Computed values

fluorinated monoclinic ZrO2(001), with 7.5 bridging F per nm², after adsorbing 0.9 HF per nm², reaction HF(g) → HF(surface, split or whole), 1.07 nm² cell by rev-vdW-DF2//r2SCAN+rVV10 (remark: not checked against measurements) => mean energy of reaction for building up this coverage from zero -1.31 eV
pristine monoclinic HfO₂(1̄11) slab after adding 6.9 HCl per nm² as adsorbate, reaction HCl(g) → HCl(surface, split or whole), 1.31 nm² surface cell by RPBE//r2SCAN+rVV10 (remark: not checked against measurements; a rebuilt layer, which a real surface needn't reach) => mean energy of reaction for building up this coverage from zero -0.65 eV, interval-averaged reaction energy (coverage from 5.3/nm² to the current coverage) 0.07 eV
clean Mo(110) surface after uptake of 7.2 S atoms/nm², reaction H2S(g) → S(surface) + H2(g), 0.84 nm² surface cell by RPBE//r2SCAN+rVV10 (remark: r2SCAN+rVV10 missed its lab check) => mean energy of reaction for building up this coverage from zero -2.35 eV
AlN(10-10), with one OH on each top Al and one H on each top N, after replacing 1.1 OH per nm² by Cl, reaction OH(surface) + 1/2 Cl2(g) → Cl(surface) + 1/2 O2(g) + 1/2 H2(g), 0.93 nm² cell by r2SCAN+rVV10 (remark: not checked against measurements; the starting surface has a lower form) => mean energy of reaction for building up this coverage from zero 1.33 eV
initially clean (100) surface of TiN after 2.8 N per nm² have each been replaced by 3 Cl, reaction N(surface) + 3 HCl(g) → 3 Cl(surface) + NH3(g), 0.71 nm² surface cell by RPBE//r2SCAN+rVV10 (remark: not checked against measurements; a rebuilt layer, which a real surface needn't reach) => mean energy of reaction for building up this coverage from zero -1.93 eV, interval-averaged reaction energy (coverage from 1.4/nm² to the current coverage) -1.23 eV
originally adsorbate-free Si(100) with buckled dimer rows in p(2×2) order, with 10.2 Cl nm⁻² added by adsorption, reaction Cl(g) → Cl(surface), 1.18 nm² surface cell by r2SCAN+rVV10 (remark: this method missed its lab check on metals; a rebuilt layer, which a real surface needn't reach) => mean energy of reaction for building up this coverage from zero -3.69 eV
initially bare Cu(111), after adsorbing 27.3 F per nm², reaction HF(g) → F(surface) + 1/2 H2(g), 0.66 nm² cell by rev-vdW-DF2//r2SCAN+rVV10 (remark: r2SCAN+rVV10 missed its lab check; a rebuilt layer, which a real surface needn't reach; its electronic state is in doubt) => mean energy of reaction for building up this coverage from zero 0.25 eV
HCl-adsorbed Ge(100) (θ = 6.3 HCl/nm², clean starting surface: p(2×2), buckled dimers), reaction HCl(g) → HCl(surface, split or whole), 1.28 nm² surface cell by r2SCAN+rVV10 (remark: this method missed its lab check on metals; a rebuilt layer, which a real surface needn't reach) => mean energy of reaction for building up this coverage from zero -1.19 eV, interval-averaged reaction energy (coverage from 4.7/nm² to the current coverage) -0.26 eV
restructured clean β-Si₃N₄(0001) after N-to-F exchange of 2.0 N nm⁻² at 3 F per N removed, reaction N(surface) + 3 HF(g) → 3 F(surface) + NH3(g), 1.50 nm² surface cell by HSE06//r2SCAN+rVV10 (remark: not checked against measurements; a rebuilt layer, which a real surface needn't reach; its edge-sharing tetrahedra may be unusually reactive) => mean energy of reaction for building up this coverage from zero -9.01 eV, interval-averaged reaction energy (coverage from 1.3/nm² to the current coverage) -9.80 eV
F-substituted α-Al₂O₃(0001) (initially bare, 2.9 O replaced per nm², 2 F per replaced O), reaction O(surface) + F2(g) → 2 F(surface) + 1/2 O2(g), 1.37 nm² surface cell by RPBE//r2SCAN+rVV10 (remark: not checked against measurements) => mean energy of reaction for building up this coverage from zero -5.62 eV
clean Al(110) surface after uptake of 6.7 I atoms/nm², reaction I(g) → I(surface), 0.90 nm² surface cell by RPBE//r2SCAN+rVV10 (remark: r2SCAN+rVV10 missed its lab check) => mean energy of reaction for building up this coverage from zero -2.04 eV
α-cristobalite SiO2(101) with 4.9 single silanols per nm², after adsorbing 3.7 HF per nm², reaction HF(g) → HF(surface, split or whole), 1.63 nm² cell by RPBE//r2SCAN+rVV10 (remark: not checked against measurements) => mean energy of reaction for building up this coverage from zero -0.65 eV, interval-averaged reaction energy (coverage from 2.5/nm² to the current coverage) -0.38 eV
anatase TiO₂(101) following replacement of oxygen by fluorine on the bare surface, 3.4 O/nm² removed and 2 F added per O, reaction O(surface) + F2(g) → 2 F(surface) + 1/2 O2(g), 1.16 nm² surface cell by rev-vdW-DF2//r2SCAN+rVV10 (remark: not checked against measurements) => mean energy of reaction for building up this coverage from zero -4.30 eV
O-modified Cl:Si₀.₅Ge₀.₅(100)-(2×1) (19.6 O adsorbed per nm², initially one Cl per dimer atom), reaction 1/2 O2(g) → O(surface), 1.23 nm² surface cell by HSE06//r2SCAN+rVV10 (remark: r2SCAN+rVV10 missed its lab check on metals; a rebuilt layer, which a real surface needn't reach; one random arrangement of the alloy) => mean energy of reaction for building up this coverage from zero -3.72 eV, interval-averaged reaction energy (coverage from 13.1/nm² to the current coverage) -3.79 eV